Relaxed structures from a DFT study of Al on Hf's site next to C on O's site in HfZrO4 (Pc); polar orthorhombic phase, Hf and Zr in alternate (001) planes, at a 3-fold site of O

They can include metastable forms, forms that only their symmetry keeps from distorting, and reference structures, such as a clean host or a free molecule. Many lattices were held, and may come from another functional. Learned potentials proposed many of the starting structures, and made any amorphous part.

A supercell with the defect (1 Al, 1 C, 15 Hf, 63 O and 16 Zr atoms, charge +3), relaxed in r2SCAN:
96
Lattice="10.5309 0 -0.0159 -0.0154 5.0511 10.1562 5.2654 -10.1022 -0.008" pbc="T T T"
Hf 10.726 -8.97 -0.009
Hf 5.452 -8.865 0.015
Hf 13.25 -6.254 0.005
Hf 8.188 -1.001 0.049
Hf 2.645 -1.128 0.107
C 6.068 -3.119 0.243
O 6.629 -5.314 1.222
O 11.942 -5.212 1.245
O 9.335 -4.857 1.236
O 4.05 -4.954 1.257
O 1.381 -0.143 1.302
O 6.692 -0.145 1.267
O 4.019 0.226 1.269
O 9.332 0.22 1.284
O 6.076 -2.683 1.471
O 11.289 -2.824 1.742
O 3.421 -2.189 1.73
O 11.202 -7.919 1.77
O 8.582 -7.174 1.836
O 13.806 -7.225 1.837
O 8.628 -2.183 1.799
O 5.937 -7.951 1.868
Zr 10.396 -6.232 2.535
Zr 7.798 -3.922 2.524
Zr 13.043 -3.872 2.493
Zr 5.083 -6.27 2.592
Zr 10.369 -1.189 2.565
Zr 5.062 -1.088 2.579
Zr 2.459 1.246 2.573
Zr 7.726 1.205 2.584
O 6.504 -5.227 3.802
O 11.779 -5.226 3.784
O 3.872 -4.851 3.82
O 9.126 -4.844 3.798
O 1.227 -0.182 3.84
O 6.459 -0.157 3.824
O 3.854 0.201 3.813
O 9.107 0.18 3.829
O 7.11 -2.822 4.213
O 12.433 -2.84 4.303
O 4.526 -2.193 4.324
O 7.17 -7.907 4.399
O 12.419 -7.904 4.39
O 9.816 -7.203 4.389
O 15.061 -7.247 4.393
O 9.785 -2.192 4.355
Hf 10.724 -3.852 5.024
Hf 8.046 -1.196 5.046
Hf 8.063 -6.221 5.082
Hf 13.347 -6.224 5.057
Hf 5.436 -3.886 5.065
Hf 2.78 -1.167 5.071
Hf 5.417 1.199 5.093
Hf 10.696 1.156 5.087
O 6.69 -5.242 6.343
O 11.932 -5.237 6.286
O 14.572 -4.874 6.321
O 9.311 -4.818 6.315
O 6.659 -0.198 6.306
O 11.927 -0.209 6.335
O 4.03 0.184 6.318
O 9.279 0.186 6.338
O 5.982 -2.908 6.881
O 11.228 -2.891 6.858
O 3.34 -2.185 6.887
O 8.558 -2.187 6.866
O 0.679 2.157 6.921
O 3.369 2.88 6.918
O 8.539 2.887 6.935
O 5.942 2.139 6.964
Zr 10.428 -6.165 7.444
Zr 5.105 -1.194 7.523
Zr 15.623 -6.238 7.593
Zr 7.745 -3.898 7.639
Zr 13 -3.87 7.576
Zr 10.353 -1.202 7.59
Zr 7.737 1.119 7.56
Zr 2.469 1.174 7.607
O 6.53 -0.276 8.843
O 11.779 -5.302 8.865
O 6.454 -5.238 8.913
O 9.176 -5.205 8.924
O 14.432 -4.746 8.893
O 11.721 -0.19 8.89
O 3.838 0.142 8.873
O 9.097 0.205 8.899
O 12.451 -2.903 9.419
O 9.779 -2.276 9.375
O 1.991 2.197 9.44
O 9.746 2.878 9.43
O 7.224 -2.937 9.485
O 4.654 -2.004 9.593
O 7.016 2.32 9.636
Hf 8.099 -1.201 10.14
Al 5.247 0.171 10.079
Hf 10.702 1.195 10.134

A supercell with the defect (1 Al, 1 C, 15 Hf, 63 O and 16 Zr atoms, charge +3), relaxed in HSE06:
96
Lattice="10.5309 0 -0.0159 -0.0154 5.0511 10.1562 5.2654 -10.1022 -0.008" pbc="T T T"
Hf 10.729 -8.96 0.003
Hf 5.452 -8.861 0.02
Hf 8.11 -6.258 -0.007
Hf 13.253 -6.258 0.016
Hf 10.716 -3.853 -0.012
Hf 2.641 -1.128 0.115
Hf 8.191 -1.004 0.064
C 6.072 -3.108 0.251
O 6.642 -5.303 1.231
O 9.345 -4.867 1.244
O 11.954 -5.2 1.252
O 4.059 -4.971 1.263
O 1.392 -0.132 1.31
O 6.704 -0.128 1.271
O 4.029 0.216 1.274
O 9.345 0.205 1.289
O 6.084 -2.667 1.469
O 11.301 -2.807 1.729
O 3.426 -2.2 1.72
O 11.217 -7.9 1.757
O 8.596 -7.192 1.823
O 13.822 -7.248 1.819
O 8.64 -2.198 1.79
O 5.951 -7.934 1.851
Zr 10.393 -6.233 2.543
Zr 7.801 -3.923 2.535
Zr 13.04 -3.866 2.502
Zr 5.084 -6.273 2.597
Zr 10.369 -1.19 2.573
Zr 5.051 -1.089 2.588
Zr 2.456 1.249 2.583
Zr 7.722 1.207 2.594
O 6.491 -5.218 3.804
O 11.764 -5.213 3.787
O 3.858 -4.864 3.82
O 9.111 -4.859 3.8
O 1.21 -0.17 3.845
O 6.44 -0.146 3.824
O 3.835 0.186 3.815
O 9.09 0.165 3.831
O 7.104 -2.817 4.202
O 12.423 -2.829 4.287
O 4.516 -2.205 4.307
O 9.776 -2.205 4.338
O 7.159 -7.896 4.384
O 12.408 -7.893 4.374
O 15.049 -7.261 4.374
O 9.805 -7.218 4.372
Hf 10.724 -3.846 5.031
Hf 8.062 -6.23 5.092
Hf 13.348 -6.231 5.065
Hf 5.433 -3.883 5.07
Hf 2.777 -1.172 5.08
Hf 8.045 -1.207 5.053
Hf 5.416 1.203 5.103
Hf 10.693 1.16 5.097
O 6.699 -5.233 6.349
O 11.941 -5.229 6.295
O 14.582 -4.887 6.327
O 9.323 -4.829 6.318
O 6.67 -0.19 6.31
O 11.936 -0.197 6.342
O 4.04 0.172 6.325
O 9.288 0.173 6.346
O 11.242 -2.877 6.843
O 5.993 -2.893 6.865
O 3.352 -2.2 6.874
O 8.572 -2.203 6.855
O 0.693 2.173 6.908
O 3.386 2.864 6.907
O 8.554 2.866 6.918
O 5.959 2.155 6.952
Zr 10.432 -6.159 7.447
Zr 5.102 -1.198 7.532
Zr 15.619 -6.241 7.602
Zr 7.74 -3.897 7.642
Zr 12.998 -3.867 7.585
Zr 10.352 -1.208 7.601
Zr 7.74 1.112 7.559
Zr 2.464 1.176 7.616
O 6.518 -0.268 8.843
O 11.765 -5.282 8.864
O 6.443 -5.229 8.916
O 9.161 -5.22 8.919
O 14.419 -4.76 8.896
O 11.709 -0.178 8.893
O 3.83 0.138 8.879
O 9.083 0.191 8.899
O 12.442 -2.888 9.401
O 9.772 -2.285 9.363
O 1.984 2.209 9.424
O 9.738 2.867 9.416
O 7.214 -2.928 9.466
O 4.64 -2.023 9.564
O 6.995 2.338 9.632
Al 5.248 0.187 10.084

A supercell with the defect (1 Al, 1 C, 15 Hf, 63 O and 16 Zr atoms, charge +3), relaxed in PBEsol:
96
Lattice="10.5309 0 -0.0159 -0.0154 5.0511 10.1562 5.2654 -10.1022 -0.008" pbc="T T T"
Hf 10.726 -8.97 -0.014
Hf 5.453 -8.862 0.015
Hf 13.245 -6.255 0.006
Hf 8.189 -0.998 0.047
Hf 2.643 -1.127 0.109
C 6.075 -3.129 0.25
O 6.637 -5.316 1.238
O 9.337 -4.859 1.242
O 11.94 -5.21 1.252
O 4.041 -4.954 1.271
O 1.378 -0.138 1.308
O 6.689 -0.144 1.271
O 4.017 0.226 1.273
O 9.332 0.219 1.292
O 6.079 -2.678 1.477
O 11.295 -2.82 1.74
O 3.42 -2.19 1.732
O 11.208 -7.914 1.761
O 8.589 -7.181 1.831
O 13.811 -7.233 1.831
O 8.633 -2.19 1.794
O 5.941 -7.946 1.866
Zr 10.393 -6.231 2.532
Zr 7.796 -3.926 2.526
Zr 13.039 -3.874 2.494
Zr 5.078 -6.27 2.594
Zr 10.364 -1.19 2.562
Zr 5.057 -1.086 2.576
Zr 2.456 1.246 2.57
Zr 7.722 1.202 2.582
O 6.501 -5.229 3.809
O 11.777 -5.227 3.786
O 3.868 -4.851 3.826
O 9.123 -4.846 3.8
O 1.225 -0.185 3.841
O 6.457 -0.159 3.825
O 3.851 0.201 3.815
O 9.104 0.18 3.831
O 7.111 -2.827 4.209
O 12.433 -2.843 4.299
O 4.526 -2.191 4.318
O 9.783 -2.191 4.347
O 7.171 -7.91 4.392
O 12.419 -7.907 4.38
O 9.816 -7.2 4.381
O 15.06 -7.247 4.387
Hf 10.725 -3.851 5.021
Hf 8.046 -1.198 5.045
Hf 8.063 -6.223 5.081
Hf 13.347 -6.227 5.057
Hf 5.435 -3.885 5.065
Hf 2.782 -1.167 5.069
Hf 5.417 1.2 5.091
Hf 10.698 1.153 5.084
O 11.931 -5.235 6.291
O 14.572 -4.876 6.329
O 9.309 -4.816 6.318
O 6.657 -0.196 6.309
O 11.926 -0.208 6.341
O 4.03 0.184 6.324
O 9.278 0.185 6.343
O 6.689 -5.241 6.352
O 5.986 -2.904 6.879
O 11.232 -2.887 6.854
O 3.346 -2.19 6.884
O 8.563 -2.188 6.864
O 0.684 2.162 6.914
O 3.374 2.876 6.913
O 8.545 2.882 6.931
O 5.949 2.146 6.957
Zr 10.424 -6.161 7.44
Zr 5.103 -1.192 7.521
Zr 15.622 -6.236 7.591
Zr 7.741 -3.897 7.638
Zr 12.997 -3.872 7.573
Zr 10.351 -1.199 7.589
Zr 7.736 1.116 7.556
Zr 2.465 1.173 7.604
O 6.539 -0.279 8.838
O 11.777 -5.302 8.865
O 6.451 -5.237 8.916
O 9.175 -5.205 8.924
O 14.432 -4.74 8.895
O 11.716 -0.188 8.892
O 3.824 0.136 8.87
O 9.097 0.209 8.9
O 12.453 -2.906 9.412
O 9.782 -2.272 9.369
O 1.989 2.197 9.433
O 9.746 2.883 9.424
O 7.227 -2.94 9.48
O 4.664 -1.988 9.598
O 7.015 2.319 9.63
Hf 8.103 -1.2 10.138
Al 5.245 0.16 10.081
Hf 10.703 1.198 10.132

A supercell with the defect (1 Al, 1 C, 15 Hf, 63 O and 16 Zr atoms, charge +3), relaxed in RPBE:
96
Lattice="10.5309 0 -0.0159 -0.0154 5.0511 10.1562 5.2654 -10.1022 -0.008" pbc="T T T"
Hf 5.456 -8.865 0.008
Hf 13.245 -6.252 -0.004
Hf 8.184 -0.997 0.033
Hf 2.651 -1.135 0.099
C 6.055 -3.131 0.233
O 6.622 -5.322 1.227
O 11.926 -5.224 1.242
O 9.325 -4.846 1.233
O 4.035 -4.929 1.256
O 1.368 -0.155 1.296
O 6.675 -0.159 1.265
O 4.006 0.236 1.267
O 9.316 0.237 1.281
O 6.057 -2.692 1.471
O 3.416 -2.182 1.749
O 11.189 -7.931 1.789
O 11.28 -2.835 1.762
O 8.616 -2.175 1.811
O 5.925 -7.963 1.891
O 8.572 -7.162 1.859
O 13.794 -7.206 1.861
Zr 10.394 -6.227 2.527
Zr 7.792 -3.923 2.514
Zr 13.041 -3.877 2.483
Zr 5.079 -6.262 2.581
Zr 10.362 -1.186 2.554
Zr 5.062 -1.082 2.569
Zr 2.458 1.241 2.563
Zr 7.722 1.203 2.572
O 6.514 -5.239 3.795
O 11.791 -5.241 3.775
O 3.884 -4.832 3.812
O 9.135 -4.825 3.79
O 1.239 -0.198 3.827
O 6.473 -0.172 3.815
O 3.867 0.218 3.804
O 9.118 0.197 3.819
O 7.123 -2.837 4.219
O 12.454 -2.863 4.319
O 4.546 -2.173 4.337
O 9.842 -7.175 4.409
O 15.088 -7.221 4.411
O 9.804 -2.17 4.368
O 1.93 2.17 4.424
O 7.177 2.174 4.413
Hf 13.348 -6.223 5.047
Hf 10.724 -3.855 5.017
Hf 8.048 -1.193 5.038
Hf 8.063 -6.219 5.074
Hf 5.438 -3.885 5.062
Hf 2.782 -1.167 5.062
Hf 5.418 1.199 5.083
Hf 10.699 1.154 5.075
O 6.678 -5.252 6.343
O 11.922 -5.246 6.282
O 14.559 -4.862 6.32
O 9.299 -4.808 6.318
O 6.646 -0.209 6.302
O 11.914 -0.222 6.331
O 4.018 0.194 6.313
O 9.267 0.197 6.333
O 5.973 -2.92 6.908
O 11.218 -2.902 6.879
O 3.332 -2.176 6.909
O 8.548 -2.179 6.883
O 11.198 2.146 6.924
O 3.357 2.89 6.939
O 5.926 2.123 6.983
O 8.525 2.9 6.957
Zr 10.425 -6.174 7.439
Zr 5.104 -1.189 7.514
Zr 15.619 -6.235 7.581
Zr 7.746 -3.905 7.636
Zr 12.996 -3.875 7.565
Zr 10.348 -1.197 7.578
Zr 7.732 1.119 7.553
Zr 2.468 1.171 7.595
O 6.547 -0.286 8.833
O 6.463 -5.255 8.904
O 11.785 -5.319 8.856
O 9.192 -5.203 8.924
O 14.443 -4.73 8.881
O 11.726 -0.205 8.88
O 3.839 0.152 8.856
O 9.104 0.226 8.892
O 12.473 -2.928 9.438
O 9.798 -2.254 9.386
O 9.76 2.895 9.44
O 7.25 -2.961 9.504
O 2.015 2.171 9.455
O 4.679 -1.971 9.621
O 7.013 2.308 9.625
Hf 10.707 -3.922 10.135
Hf 8.103 -1.198 10.134
Al 5.244 0.157 10.069
Hf 10.704 1.197 10.122
